DFT results

Task: estimate the r²SCAN result for CoPd2Zn3 (P4/mmm).
Answer: volume 13.2 Å³ per atom

Task: estimate the r²SCAN result for Ca1 O5 Ru2 (Cmc21, orthorhombic).
Answer: volume 10.6 Å³ per atom